DFT results

Mn1 Pt2 Sc1 (P4/mmm), -2.4% biaxial strain in the (001) plane
functional: PBEsol
remark: doubtful
magnetocrystalline anisotropy energy E_MCA (positive favors an easy axis): 0.565 meV/atom
MCA energy density (+ easy axis, − easy plane): 6.045 MJ/m³
strain energy E_s: 15.10 meV/atom